We ran r²SCAN+rVV10 on the band of the umbrella of CH3 bonded to N (one mode per cell) at the reacting site before the step O-Hf(C5H5)(NMe2)(OH)* + H2O → O-Hf(C5H5)(OH)2* + HNMe2 (earlier: HfCp(NMe2)3 binds at O-H and loses NMe2 as HNMe2, then H2O replaces the grafted group's NMe2 with OH, releasing HNMe2) on α-cristobalite SiO<sub>2</sub>(101) surface with 4.9 single silanol groups per nm² (simulation cell of 1.6 nm²) (remark: such values missed their lab check in r2SCAN+rVV10) and found that its harmonic vibrational frequency is 1432 cm⁻¹ and its harmonic frequency with H replaced by D is 1047 cm⁻¹. When the band of the bend of CH bonded to two C and two Ru (mixed with the skeletal bend at CH bonded to two C and two Ru; bend of CH bonded to two C and Ru; the lower in wavenumber of 2 such; one mode per cell) at the reacting site after the step RuCp2 → Ru(C5H5)* + C5H5* on Ru(0001) with no preadsorbed species (simulation cell of 1.0 nm²) is calculated with rev-vdW-DF2 (remark: such values missed their lab check in r2SCAN+rVV10; the product may have lower forms), the harmonic vibrational frequency is 760 cm⁻¹.